Relaxed structures from a DFT study of Be on B's site next to S on N's site in BN (F-43m)

They can include metastable forms, forms that only their symmetry keeps from distorting, and reference structures, such as a clean host or a free molecule. Many lattices were held, and may come from another functional. Learned potentials proposed many of the starting structures, and made any amorphous part.

A supercell with the defect (107 B, 1 Be, 107 N and 1 S atoms), relaxed in r2SCAN:
216
Lattice="0 10.8294 0 -10.8294 0 0 0 0 10.8294" pbc="T T T"
B -1.809 5.42 -0.001
B -3.617 7.213 0.002
B -5.409 9.02 -0.001
B -1.828 9.001 0.02
S -9.934 0.895 0.895
N -6.312 0.903 0.903
N -2.712 0.902 0.902
N -8.084 2.745 0.894
N -4.513 2.71 0.902
N -0.936 2.744 0.91
N -9.926 4.518 0.903
N -6.306 4.523 0.902
N -2.719 4.524 0.904
N -8.119 6.316 0.902
N -4.515 6.314 0.903
N -0.905 6.316 0.904
N -9.928 8.117 0.902
N -6.305 8.11 0.904
N -2.73 8.099 0.906
N -8.085 9.894 0.91
N -4.513 9.924 0.904
N -0.981 9.848 0.962
B -7.2 1.807 1.807
B -3.611 1.805 1.804
B -9.022 3.629 1.807
B -5.41 3.614 1.805
B -1.83 3.635 1.807
B -7.216 5.419 1.805
B -3.616 5.419 1.806
B -0.003 5.421 1.808
B -9.025 7.219 1.804
B -5.41 7.214 1.806
B -1.812 7.213 1.81
B -7.194 9 1.807
B -3.616 9.017 1.81
B -0.023 9.004 1.809
B -5.409 10.826 1.808
B -1.825 10.806 1.809
B -0.116 1.925 1.924
B -8.904 10.713 1.924
N -8.084 0.894 2.745
N -4.513 0.902 2.71
N -0.936 0.91 2.744
N -9.935 2.745 2.745
N -6.314 2.709 2.709
N -2.717 2.713 2.713
N -8.12 4.516 2.709
N -4.515 4.514 2.71
N -0.909 4.523 2.715
N -9.927 6.316 2.71
N -6.316 6.315 2.71
N -2.713 6.315 2.713
N -8.116 8.113 2.713
N -4.514 8.117 2.713
N -0.906 8.104 2.725
N -9.92 9.894 2.744
N -6.307 9.92 2.715
N -2.725 9.923 2.725
B -9.022 1.807 3.629
B -5.41 1.806 3.613
B -1.83 1.808 3.634
B -7.218 3.612 3.611
B -3.615 3.613 3.613
B -0.004 3.637 3.637
B -9.024 5.419 3.613
B -5.415 5.415 3.611
B -1.81 5.419 3.615
B -7.216 7.215 3.613
B -3.611 7.218 3.613
B -0.004 7.213 3.618
B -9.022 9 3.635
B -5.41 9.019 3.615
B -1.81 9.019 3.616
B -7.192 10.825 3.637
B -3.617 10.825 3.618
B -0.002 10.827 3.627
N -9.926 0.903 4.518
N -6.306 0.902 4.523
N -2.719 0.904 4.524
N -8.12 2.709 4.516
N -4.515 2.71 4.514
N -0.909 2.715 4.523
N -9.928 4.523 4.523
N -6.317 4.512 4.512
N -2.711 4.515 4.515
N -8.119 6.315 4.514
N -4.513 6.316 4.514
N -0.905 6.315 4.518
N -9.926 8.11 4.524
N -6.315 8.118 4.515
N -2.71 8.119 4.517
N -8.115 9.92 4.523
N -4.514 9.924 4.518
N -0.905 9.925 4.517
B -1.809 0 5.42
B -7.216 1.806 5.419
B -3.616 1.807 5.418
B -0.003 1.809 5.42
B -9.024 3.614 5.419
B -5.415 3.612 5.414
B -1.81 3.616 5.419
B -7.218 5.415 5.414
B -3.611 5.417 5.416
B -0.002 5.42 5.419
B -9.022 7.214 5.418
B -5.413 7.218 5.416
B -1.807 7.22 5.417
B -7.213 9.019 5.419
B -3.61 9.023 5.417
B 0 9.021 5.42
B -9.021 10.826 5.42
B -5.41 10.828 5.419
N -8.119 0.902 6.316
N -4.515 0.903 6.314
N -0.905 0.904 6.316
N -9.927 2.71 6.316
N -6.316 2.71 6.315
N -2.713 2.713 6.315
N -8.119 4.514 6.315
N -4.513 4.514 6.316
N -0.905 4.519 6.315
N -9.926 6.314 6.314
N -6.315 6.316 6.316
N -2.709 6.318 6.318
N -8.117 8.117 6.315
N -4.511 8.12 6.318
N -0.904 8.12 6.317
N -9.925 9.924 6.316
N -6.311 9.924 6.315
N -2.71 9.926 6.317
B -3.617 0.002 7.212
B -9.024 1.805 7.218
B -5.41 1.807 7.213
B -1.812 1.811 7.213
B -7.216 3.613 7.214
B -3.611 3.614 7.218
B -0.004 3.618 7.212
B -9.022 5.419 7.213
B -5.413 5.417 7.218
B -1.807 5.418 7.219
B -10.827 7.213 7.212
B -7.215 7.218 7.218
B -3.609 7.221 7.22
B -9.019 9.017 7.213
B -5.411 9.023 7.219
B -1.805 9.025 7.22
B -7.211 10.825 7.212
B -0.002 10.828 7.219
N -9.928 0.902 8.117
N -6.305 0.904 8.11
N -2.731 0.906 8.099
N -8.116 2.713 8.112
N -4.514 2.713 8.116
N -0.906 2.725 8.104
N -9.926 4.524 8.11
N -6.314 4.515 8.118
N -2.71 4.517 8.119
N -8.117 6.315 8.116
N -4.511 6.318 8.12
N -0.904 6.317 8.119
N -9.923 8.099 8.099
N -6.312 8.119 8.119
N -2.707 8.122 8.122
N -8.104 9.923 8.104
N -4.513 9.926 8.12
N -0.904 9.925 8.114
B -5.409 -0.001 9.02
B -1.828 0.02 9.001
B -7.194 1.808 8.999
B -3.616 1.811 9.017
B -0.023 1.809 9.004
B -9.021 3.635 8.999
B -5.41 3.616 9.019
B -1.81 3.616 9.019
B -7.213 5.419 9.019
B -3.61 5.418 9.022
B 0 5.42 9.02
B -9.019 7.213 9.017
B -5.411 7.22 9.022
B -1.805 7.22 9.024
B -10.809 9.001 9.001
B -7.213 9.019 9.019
B -3.609 9.025 9.024
B -9.02 10.806 9.004
N -0.982 0.962 9.848
N -9.867 9.848 9.848
N -8.085 0.91 9.893
N -4.513 0.904 9.924
N -9.919 2.744 9.893
N -6.307 2.715 9.92
N -2.725 2.725 9.923
N -8.114 4.523 9.92
N -4.514 4.519 9.924
N -0.905 4.517 9.925
N -9.925 6.316 9.924
N -6.311 6.315 9.924
N -2.71 6.317 9.925
N -8.104 8.104 9.923
N -4.513 8.12 9.925
N -0.904 8.114 9.925
N -6.312 9.925 9.925
N -2.715 9.925 9.925
B -8.904 1.925 10.713
Be -0.174 10.656 10.655
B -5.409 1.808 10.826
B -1.825 1.809 10.806
B -7.192 3.638 10.824
B -3.617 3.618 10.825
B -0.002 3.628 10.827
B -9.021 5.421 10.825
B -5.41 5.42 10.827
B -7.211 7.213 10.825
B -0.002 7.22 10.827
B -9.02 9.004 10.806
B -7.202 10.827 10.827
B -3.61 10.828 10.827
